[CAM-B3LYP] CdMgZnO3 (Cmc21) (remark: doubtful: it includes the strain energy of another functional's geometry): formation energy referenced to the P21 phases of CdZn2O3 and CdMg2O3 = 0.249 meV per atom